Crystal; Symmetry; Case; Functional; Remark; Result
hexafluoroacetylacetone (enol) adsorbed on AlN(0001), with NH2 on three in four of the top Al atoms and NH3 on the rest; -; coverage 1.00 × 10¹⁴ cm⁻², molecular state; r²SCAN+rVV10; "the slab has an unscreened polarization field; at best metastable, as a reacted form is lower in r2SCAN+rVV10"; shortest nonbonded distance from adsorbate F to surface H 2.35 Å
non-crystalline In–Ga–Zn oxide with [In]:[Ga]:[Zn] = 1:2:1; -; "O atom (bonded to 2 In and 2 Zn; 3.83 Å from the defect) at an O vacancy (charge +2; the missing O was bonded to 1 In and 2 Ga; nearest metals Ga at 2.1 Å, In at 2.4 Å, Ga at 2.5 Å, Ga at 3.2 Å and Ga at 3.4 Å)"; DFT-r2SCAN; "such values missed their lab check; a learned potential made the glass"; "quadrupole coupling C_Q of ¹⁷O -2.21 MHz; field-gradient asymmetry η 0.84"
α-cristobalite SiO2(101) with 4.9 single silanols per nm²; -; "band of the O-H stretch of OH bonded to Hf (the 2nd highest in wavenumber of 3 such; one mode per cell) at the reacting site before the step Hf-O-H* + ZrCl4 → Hf-O-ZrCl3* + HCl (earlier: HfCl4 binds at O-H and loses Cl as HCl, then H2O replaces the grafted group's Cl with OH, releasing HCl (three times)), 1.6 nm² cell"; r²SCAN+rVV10; -; "mean length of the stretching bonds 0.959 Å; Cartesian force constant between the bond's two atoms (along the bond) 51.2 eV/Å²"
O2 interstitial in amorphous InGaZnO4 with a low mass density of 4.75 g cm⁻³; -; at a void-edge site hosting molecular O2 (S = 1) at q = 0, one O coordinated to Zn at 2.49 Å and the other to no metal; HISS; "a learned potential made the glass; not checked against measurements, and a related check on crystals missed; one site in one model"; effective correlation energy U 0.92 eV
[Cu(C3H4N2)2]⁺ in aqueous solution; -; "linear, singlet, ligand bound by 2 ring N, protonated at ring N ×2; ligand, in any protonation state: imidazole"; B3LYP-D4/C-PCM with no outer waters; -; "N-H bond length of the most positive H 1.019 Å; zero-point energy 385.9 kJ/mol; coordination number of Cu 2"
antiparallel bilayer of GaS sliding from AbbA BaaB to AbbA CbbC stacking; -; anion positions in capital letters, lowest atomic plane first; r²SCAN+rVV10; -; lattice constant (fixed at the lone layer's) 3.576 Å
Sc(CH3)Br2 + H → ScBr2 + CH4 reaction with all species adsorbed on Al/Sc-terminated Al3Sc(111); -; -; optB88-vdW//rev-vdW-DF2; "the same calculation in rev-vdW-DF2 missed its lab check; the saddle is only one stage's, and another may be higher; DFT didn't follow the whole path"; activation barrier from the separately adsorbed reactants 0.87 eV
surface decomposition of Ti(C2H5)Cl3* to Ti(C2H4)Cl3* + H* on the Al termination of Al3Ti(110); -; -; harmonic transition-state theory on r²SCAN+rVV10//rev-vdW-DF2; "the same calculation in rev-vdW-DF2 missed its lab check on barriers; may include the slab's own magnetism; the program warned about an electronic state; further bonds break past the saddle"; "log10 of the forward rate constant in s⁻¹ (200 °C) 4.6; log10 of the forward rate constant in s⁻¹ (300 °C) 6.1; log10 of the forward rate constant in s⁻¹ (400 °C) 7.2; log10 of the backward rate constant in s⁻¹ (300 °C, per site at unit coverages) 8.8"
bixbyite In2O3; Ia-3; Sn on In's site, in its lowest form at each charge; DD-r²SCAN; not checked against measurements; "lowest principal value of the elastic dipole (positive if it expands the crystal) (charge +1, Fermi level at the valence band top) -2.9 eV; middle principal value of the elastic dipole (positive if it expands the crystal) (charge +1, Fermi level at the valence band top) -2.9 eV; highest principal value of the elastic dipole (positive if it expands the crystal) (charge +1, Fermi level at the valence band top) -1.1 eV"
bare TiN(100); -; reaction AlMe2(OiPr) → AlMe(OiPr)* + Me* (AlMe2(OiPr) = isopropoxodimethylaluminium), 1.16 nm² cell; optB88-vdW//r²SCAN+rVV10; not checked against measurements; reaction energy (from the separated reactants to the adsorbed products) -1.31 eV
non-crystalline In–Ga–Zn oxide with [In]:[Ga]:[Zn] = 10:1:1; -; "O atom (neighbours Ga at 1.86 Å (which has 3 O), Zn at 2.08 Å (4 O), In at 2.20 Å (5 O), In at 2.39 Å (6 O); 2.21 Å from the defect) at an O vacancy (charge +1; the missing O was bonded to 2 Ga and 1 Zn; nearest metals Ga at 1.8 Å, Ga at 1.9 Å, Zn at 2.1 Å, Ga at 3.2 Å and In at 3.5 Å)"; HSE06 on r²SCAN geometries; "not checked against measurements; a learned potential made the glass; it may ionize in a larger cell; this form is never the stable one in HSE06"; "isotropic ¹⁷O hyperfine coupling -69.3 MHz; principal ¹⁷O hyperfine value (smallest in size) -60.7 MHz; principal ¹⁷O hyperfine value (middle in size) -61.1 MHz; principal ¹⁷O hyperfine value (largest in size) -86.2 MHz"
an O vacancy with added H near the interface of amorphous Al2O3 on amorphous In3GaZn2O8; -; 1.3 Å into the amorphous Al2O3 from interface 1; TASK; "one site in one model; shallow levels aren't counted; the passivant doesn't stay bonded at the defect; includes a wider rearrangement of the stack; its depth differs with its charge"; "stable charge with the Fermi level at the VBM of amorphous In3GaZn2O8 3 e; stable charge with the Fermi level at the CBM of amorphous In3GaZn2O8 1 e"
adsorbed CCHC on Rh(111) with preadsorbed CH3C at 4.0 per nm²; -; A = 1.01 nm²; rev-vdW-DF2; this method missed its lab check on clean surfaces; "formation energy (against CH4(g) and H2(g)) 3.94 eV; change in adsorption energy from the clean surface (positive if weaker) 0.08 eV"
an isolated pair of neutral Na and Ir atoms; -; lowest electronic state found, head-on collision, by centre-of-mass energy; scalar-relativistic Hartree-Fock; not checked against measurements; "distance of closest approach (at 300 eV) 0.758 Å; distance of closest approach (at 1000 eV) 0.536 Å; distance of closest approach (at 3000 eV) 0.3685 Å"
gas-phase reaction SiMe3(SMe) → SiMe3 + SMe; -; -; ωB97M(2)//PBE0-D3(BJ); not checked against measurements; bond dissociation enthalpy at 298 K 378.7 kJ/mol
amorphous MoO3 with 4.1 OH per nm² (a model of molybdenum's native oxide); -; "reaction [C2H3O2]* + Ru(tmm)(CO)3 → [C2H3O2]Ru(tmm)(CO)2* + CO (Ru(tmm)(CO)3 = tricarbonyl(trimethylenemethane)ruthenium) at a full inhibitor layer of acetic acid (bound by AcOH + OH* → C2H3O2* + H2O; 4.1 per nm²), less one molecule per cell,, 1.46 nm² cell"; r²SCAN+rVV10; "an unconfirmed saddle; one patch of a glass that a learned potential made; the reference layer relaxed to a lower form"; "reacting Ru-O distance at the transition state 2.67 Å; reacting Ru-C distance at the transition state 2.80 Å"
N vacancy near the interface of Si3N4 on the polar faces of Al0.25Ga0.75N; -; N-face (000-1) Al0.25Ga0.75N/a-Si3N4 interface 2, site 3.7 Å into the Si3N4, bonded to 3 Si; DFT-HSE06; "one site in one model; includes a wider rearrangement of the stack; the defect moves or rebonds away from this site; not converged with the cell's size; this method missed its lab check"; effective correlation energy U (charge +2) -2.69 eV
cleavage of the Ga–O bond by H3PO4 in water for the GaF2(H2O)-OGa(OH)2(H2O) cluster model of Ga2O3; -; pathway with the entering group first bound to the metal, at 1 M etchant with 3 more explicit waters; r²SCAN-D4/SMD//B3LYP-D4; "this method missed its lab check; the change with temperature is unreliable; the metal has fewer neighbors than in many solids, so may react far more easily than its film; the metal may hold too few waters; ωB97M-V's barriers on metals are below measured ones; forms with a further bridge, which can be much lower, were left out"; "log10 of the Eyring rate per bond in s⁻¹ (80 °C, 1 mol/L of etchant) 6.8; log10 of the Eyring rate per bond in s⁻¹ (160 °C, 1 mol/L of etchant) 7.8"
adsorbed cyclo[C(CHCH2)CCHCHCH] on the Si-terminated IrSi(011) surface (axes b < a < c); -; -; optB88-vdW//rev-vdW-DF2; the same calculation in rev-vdW-DF2 missed its lab check; formation energy (against CH4(g) and H2(g)) 7.22 eV
anatase cell of 16 TiO2 units with calcium replacing 1 of the titanium atoms and 2 H in the interstices; -; stress-free C2 structure, lowest-energy arrangement identified, parent anatase axes, a ≤ b; DFT-PBEsol; "not checked against measurements; includes local shifts around the defects"; "mean polar displacement of Ti along a 0.009 Å; mean polar displacement of Ti along b 0.009 Å; mean polar displacement of Ti along c 0.000 Å; ionic polarization from formal charges 0.5 μC/cm²"
anatase TiO2 with 1 Mg_Ti + 1 Mg_i per 16 f.u.; -; most stable arrangement identified, unstressed, Pmm2 (No. 25); DFT-PBEsol; not checked against measurements; computed band gap 1.99 eV
gas-phase dissociative electron attachment e⁻ + BMe2(NMe3) → BMe(NMe3) + CH3⁻; -; -; r²SCAN-D4//ωB97X-D3(BJ); not checked against measurements; thermochemical threshold energy at 0 K 3.92 eV
α-Al2O3 (surface orientation (0001), no adsorbates); -; ordered monolayer of the phosphonic acid C2H7O3P (R-PO(OH)2 → RPO3H* + H*, R = ethyl, H* on a surface anion); optB88-vdW on rev-vdW-DF2 geometries; "not checked against measurements; a small difference, which magnifies errors; at one density or more, protons moved, so the layer isn't quite the equation's product; at one density or more, includes a rearrangement of the surface"; "reaction energy per added molecule (on going from 2.56 to 3.41 per nm², negative if favourable) -1.7 eV; reaction energy per added molecule (on going from 3.41 to 5.11 per nm², negative if favourable) -3.3 eV"
gas-phase reaction MoOCl4 + SiF(OH)(OSiH3)2 → Mo(OSiF(OSiH3)2)(OH)Cl4; -; "second reactant: a molecular model of a silanol beside a fluoride; surface modeled: silica"; ωB97X-D3(BJ); -; "Hirshfeld charge on the Mo in the first reactant 0.82 e; H-O distance (reacting bond in the second reactant) 0.96 Å; H-O Mayer bond order (reacting bond in the second reactant) 0.93"